Simulation summary

HSE06-D3(BJ)//r²SCAN+rVV10 with a ωB97M-V cluster correction predicts that the etch step (*Si)2(*SiF)Si• + HCl(g) → (*Si)2(*SiF)SiCl + H(g) (the dangling bond taking Cl from HCl) on fluorine-passivated Si(100)-2×1 surface with one fluorine atom on each dimer atom (1.18 nm² cell) (remark: not checked against measurements) has an adsorption energy before reaction (negative if bound) of -0.29 eV, a reaction energy (from the separated reactants to the separated products) of 0.34 eV, a reaction energy (from the separated reactants to the adsorbed products, before desorption) of 0.36 eV and a desorption energy of the gaseous product of -0.02 eV.
r²SCAN+rVV10 gives the reaction O-MoCl2(OH)2* + H2O → O-MoCl(OH)3* + HCl (co-reactant's ligand exchange; following O-H* + MoCl5 → O-MoCl4* + HCl and then O-MoCl4* + H2O → O-MoCl3(OH)* + HCl and then O-MoCl3(OH)* + H2O → O-MoCl2(OH)2* + HCl; the grafted Mo is bonded to one O of the surface) on α-cristobalite SiO$_{2}$(101) surface with a single-silanol density of 4.9 nm⁻² (1.63 nm² cell) (remark: not checked against measurements) an adsorption energy before reaction (negative if bound) of -0.86 eV and a reaction energy (from the separated reactants to the separated products, at the best site found) of 0.06 eV.